First-principles data

Formula	Symmetry	System	Functional	Energy relative to the R3 order with 100% unlike pairs [meV/atom]
F6 Hg1 Mg1 Na2	R3, no. 146	R3-ordered, unlike-pair fraction 46%	DFT (PBEsol)	12.71